Task: estimate the DFT-r2SCAN result for a (0 0 1)-oriented surface of tetragonal Ba<sub>15</sub>Ca<sub>4</sub>Sr (space group P4/mmm) (outermost layer BaSr, subsurface 2 Ba and, on the other side, outermost layer 2 Ba, subsurface BaCa, 2 Ba and BaCa).
Answer: average surface energy of the two slab faces 0.33 J/m^2 and average isotropic surface stress (positive = tensile) 0.5 N/m